Formula, Case, Method, Remark, Aluminum-hydrogen distance in the activated complex (bond being broken) [Å], "Absolute value of the transition-state imaginary frequency, frozen slab [cm⁻¹]", Transition-state net Bader charge of the adsorbate [e], ΔZPE‡ (forward) [eV]
reaction AlH2(dmap)* → AlH(dmap)* + H* on Al/Cu-terminated θ-CuAl2(101), dmap: 1-dimethylamino-2-propoxide, rev-vdW-DF2, the path may not begin at the reactant's pose, 1.86, 49, -0.05, 0.00